Calculations on Co$_{3}$Be$_{2}$Ge (P$\bar{3}$m1) with r2SCAN yield a mean Bader basin volume V$_{Bader}$ of Co of 13.7 Å^3, a mean Bader basin volume V$_{Bader}$ of Be of 2.1 Å^3 and a mean Bader basin volume V$_{Bader}$ of Ge of 12.0 Å^3.
With r2SCAN, we obtain for Ag$_{2}$MgGaS$_{4}$ (I$\bar{4}$) a mean Bader basin volume V$_{Bader}$ of Ag of 21.6 Å^3, a mean Bader basin volume V$_{Bader}$ of Mg of 6.4 Å^3, a mean Bader basin volume V$_{Bader}$ of Ga of 12.5 Å^3 and a mean Bader basin volume V$_{Bader}$ of S of 28.9 Å^3.
With r2SCAN, we obtain for YbCuBi (P6$_{3}$/mmc) a mean Bader basin volume V$_{Bader}$ of Yb of 17.9 Å^3, a mean Bader basin volume V$_{Bader}$ of Cu of 18.7 Å^3 and a mean Bader basin volume V$_{Bader}$ of Bi of 34.7 Å^3.
With r2SCAN+U, we obtain for AgCoPuCl$_{6}$ (P$\bar{3}$1c) a mean Bader basin volume V$_{Bader}$ of Ag of 20.3 Å^3, a mean Bader basin volume V$_{Bader}$ of Co of 10.7 Å^3, a mean Bader basin volume V$_{Bader}$ of Pu of 20.6 Å^3 and a mean Bader basin volume V$_{Bader}$ of Cl of 29.2 Å^3.
With r2SCAN, we obtain for V$_{4}$GaAl$_{3}$ (C2/m) a mean Bader basin volume V$_{Bader}$ of V of 13.2 Å^3, a mean Bader basin volume V$_{Bader}$ of Ga of 19.0 Å^3 and a mean Bader basin volume V$_{Bader}$ of Al of 14.5 Å^3.
With r2SCAN+rVV10, we obtain for RbHg2Br4 (P1) a mean Bader basin volume V$_{Bader}$ of Rb of 29.3 Å^3, a mean Bader basin volume V$_{Bader}$ of Hg of 26.2 Å^3 and a mean Bader basin volume V$_{Bader}$ of Br of 38.3 Å^3.
With r2SCAN, we obtain for ZnGeTeO$_{6}$ (P312) a mean Bader basin volume V$_{Bader}$ of Zn of 9.3 Å^3, a mean Bader basin volume V$_{Bader}$ of Ge of 6.0 Å^3, a mean Bader basin volume V$_{Bader}$ of Te of 8.4 Å^3 and a mean Bader basin volume V$_{Bader}$ of O of 12.2 Å^3.
Calculations on Cs$_{2}$NaTlBi$_{2}$ (Ibam) with r2SCAN+rVV10 yield a mean Bader basin volume V$_{Bader}$ of Cs of 44.1 Å^3, a mean Bader basin volume V$_{Bader}$ of Na of 11.3 Å^3, a mean Bader basin volume V$_{Bader}$ of Tl of 31.0 Å^3 and a mean Bader basin volume V$_{Bader}$ of Bi of 57.8 Å^3.
With r2SCAN+rVV10, we obtain for Cs2HgBr4 (P21/c) a mean Bader basin volume V$_{Bader}$ of Cs of 39.6 Å^3, a mean Bader basin volume V$_{Bader}$ of Hg of 25.6 Å^3 and a mean Bader basin volume V$_{Bader}$ of Br of 42.0 Å^3.
Calculations on Y$_{6}$Pd$_{2}$Al (Immm) with r2SCAN yield a mean Bader basin volume V$_{Bader}$ of Y of 21.9 Å^3, a mean Bader basin volume V$_{Bader}$ of Pd of 32.3 Å^3 and a mean Bader basin volume V$_{Bader}$ of Al of 42.4 Å^3.
With r2SCAN, we obtain for CrRh$_{2}$Ir (Ama2) a mean Bader basin volume V$_{Bader}$ of Cr of 9.2 Å^3, a mean Bader basin volume V$_{Bader}$ of Rh of 14.4 Å^3 and a mean Bader basin volume V$_{Bader}$ of Ir of 16.2 Å^3.
With r2SCAN, we obtain for Sc$_{3}$Zn$_{3}$Ga$_{2}$ (Cmcm) a mean Bader basin volume V$_{Bader}$ of Sc of 12.5 Å^3, a mean Bader basin volume V$_{Bader}$ of Zn of 20.7 Å^3 and a mean Bader basin volume V$_{Bader}$ of Ga of 22.1 Å^3.
Calculations on NaCeAu$_{2}$P$_{2}$ (P$\bar{3}$m1) with r2SCAN yield a mean Bader basin volume V$_{Bader}$ of Na of 9.2 Å^3, a mean Bader basin volume V$_{Bader}$ of Ce of 19.7 Å^3, a mean Bader basin volume V$_{Bader}$ of Au of 25.9 Å^3 and a mean Bader basin volume V$_{Bader}$ of P of 23.0 Å^3.
Calculations on Y2PtAuAl4 (Amm2) with r2SCAN yield a mean Bader basin volume V$_{Bader}$ of Y of 15.7 Å^3, a mean Bader basin volume V$_{Bader}$ of Pt of 35.8 Å^3, a mean Bader basin volume V$_{Bader}$ of Au of 34.3 Å^3 and a mean Bader basin volume V$_{Bader}$ of Al of 12.8 Å^3.
With r2SCAN, we obtain for Mg$_{6}$Ga$_{12}$Sn (R$\bar{3}$) a mean Bader basin volume V$_{Bader}$ of Mg of 7.5 Å^3, a mean Bader basin volume V$_{Bader}$ of Ga of 25.2 Å^3 and a mean Bader basin volume V$_{Bader}$ of Sn of 28.3 Å^3.
Calculations on Zr$_{2}$Ti$_{4}$Au$_{3}$N$_{3}$ (C2/c) with r2SCAN yield a mean Bader basin volume V$_{Bader}$ of Zr of 13.5 Å^3, a mean Bader basin volume V$_{Bader}$ of Ti of 9.4 Å^3, a mean Bader basin volume V$_{Bader}$ of Au of 23.5 Å^3 and a mean Bader basin volume V$_{Bader}$ of N of 12.0 Å^3.
With r2SCAN, we obtain for ScCoAl (Pnma) a mean Bader basin volume V$_{Bader}$ of Sc of 11.7 Å^3, a mean Bader basin volume V$_{Bader}$ of Co of 24.4 Å^3 and a mean Bader basin volume V$_{Bader}$ of Al of 12.0 Å^3.
Calculations on BaCaGa$_{4}$O$_{8}$ (Imm2) with r2SCAN yield a mean Bader basin volume V$_{Bader}$ of Ba of 24.6 Å^3, a mean Bader basin volume V$_{Bader}$ of Ca of 12.2 Å^3, a mean Bader basin volume V$_{Bader}$ of Ga of 8.8 Å^3 and a mean Bader basin volume V$_{Bader}$ of O of 15.4 Å^3.
With r2SCAN, we obtain for Ag$_{2}$ZnAl$_{2}$ (C2/c) a mean Bader basin volume V$_{Bader}$ of Ag of 19.7 Å^3, a mean Bader basin volume V$_{Bader}$ of Zn of 15.2 Å^3 and a mean Bader basin volume V$_{Bader}$ of Al of 12.7 Å^3.
With r2SCAN, we obtain for Li2SrCu2As2 (R-3m) a mean Bader basin volume V$_{Bader}$ of Li of 3.5 Å^3, a mean Bader basin volume V$_{Bader}$ of Sr of 19.0 Å^3, a mean Bader basin volume V$_{Bader}$ of Cu of 18.4 Å^3 and a mean Bader basin volume V$_{Bader}$ of As of 30.8 Å^3.
With r2SCAN, we obtain for MgRhCu$_{2}$ (P4/mmm) a mean Bader basin volume V$_{Bader}$ of Mg of 5.0 Å^3, a mean Bader basin volume V$_{Bader}$ of Rh of 19.8 Å^3 and a mean Bader basin volume V$_{Bader}$ of Cu of 14.0 Å^3.
With r2SCAN, we obtain for BaZn$_{2}$Ti$_{2}$O$_{7}$ (Imm2) a mean Bader basin volume V$_{Bader}$ of Ba of 22.3 Å^3, a mean Bader basin volume V$_{Bader}$ of Zn of 9.7 Å^3, a mean Bader basin volume V$_{Bader}$ of Ti of 7.4 Å^3 and a mean Bader basin volume V$_{Bader}$ of O of 13.6 Å^3.
Calculations on InAl$_{2}$F$_{9}$ (P321) with r2SCAN yield a mean Bader basin volume V$_{Bader}$ of In of 11.6 Å^3, a mean Bader basin volume V$_{Bader}$ of Al of 3.0 Å^3 and a mean Bader basin volume V$_{Bader}$ of F of 14.2 Å^3.
Calculations on CsFe$_{2}$SnCl$_{8}$ (C2/m) with r2SCAN+U+rVV10 yield a mean Bader basin volume V$_{Bader}$ of Cs of 39.0 Å^3, a mean Bader basin volume V$_{Bader}$ of Fe of 11.9 Å^3, a mean Bader basin volume V$_{Bader}$ of Sn of 24.4 Å^3 and a mean Bader basin volume V$_{Bader}$ of Cl of 32.4 Å^3.
With r2SCAN+rVV10, we obtain for C$_{14}$H$_{20}$CoN$_{18}$S$_{2}$ (P$\bar{1}$) a mean Bader basin volume V$_{Bader}$ of Co of 9.2 Å^3, a mean Bader basin volume V$_{Bader}$ of C of 8.6 Å^3, a mean Bader basin volume V$_{Bader}$ of N of 12.8 Å^3, a mean Bader basin volume V$_{Bader}$ of H of 6.1 Å^3 and a mean Bader basin volume V$_{Bader}$ of S of 33.2 Å^3.
With r2SCAN, we obtain for Sr$_{2}$HfZrO$_{6}$ (Fm$\bar{3}$m) a mean Bader basin volume V$_{Bader}$ of Sr of 17.4 Å^3, a mean Bader basin volume V$_{Bader}$ of Hf of 9.5 Å^3, a mean Bader basin volume V$_{Bader}$ of Zr of 9.6 Å^3 and a mean Bader basin volume V$_{Bader}$ of O of 14.5 Å^3.
Calculations on BaAgAu$_{4}$Sn$_{2}$ (R$\bar{3}$m) with r2SCAN yield a mean Bader basin volume V$_{Bader}$ of Ba of 27.5 Å^3, a mean Bader basin volume V$_{Bader}$ of Ag of 15.8 Å^3, a mean Bader basin volume V$_{Bader}$ of Au of 25.4 Å^3 and a mean Bader basin volume V$_{Bader}$ of Sn of 22.2 Å^3.
Calculations on CrMnRhZn (F$\bar{4}$3m) with r2SCAN yield a mean Bader basin volume V$_{Bader}$ of Cr of 12.1 Å^3, a mean Bader basin volume V$_{Bader}$ of Mn of 11.9 Å^3, a mean Bader basin volume V$_{Bader}$ of Rh of 18.9 Å^3 and a mean Bader basin volume V$_{Bader}$ of Zn of 12.6 Å^3.
Calculations on Ba$_{7}$Pt(BO$_{3}$)$_{6}$ (R$\bar{3}$) with r2SCAN yield a mean Bader basin volume V$_{Bader}$ of Ba of 24.0 Å^3, a mean Bader basin volume V$_{Bader}$ of Pt of 13.3 Å^3, a mean Bader basin volume V$_{Bader}$ of B of 1.7 Å^3 and a mean Bader basin volume V$_{Bader}$ of O of 15.5 Å^3.
With r2SCAN, we obtain for Ba$_{5}$Al$_{5}$Pb (P$\bar{6}$m2) a mean Bader basin volume V$_{Bader}$ of Ba of 31.2 Å^3, a mean Bader basin volume V$_{Bader}$ of Al of 28.6 Å^3 and a mean Bader basin volume V$_{Bader}$ of Pb of 61.6 Å^3.
With r2SCAN, we obtain for Y$_{4}$Zr$_{3}$O$_{12}$ (P$\bar{1}$) a mean Bader basin volume V$_{Bader}$ of Y of 12.2 Å^3, a mean Bader basin volume V$_{Bader}$ of Zr of 10.4 Å^3 and a mean Bader basin volume V$_{Bader}$ of O of 14.2 Å^3.
Calculations on InTe$_{2}$ (Cmcm) with r2SCAN+rVV10 yield a mean Bader basin volume V$_{Bader}$ of In of 20.5 Å^3 and a mean Bader basin volume V$_{Bader}$ of Te of 35.9 Å^3.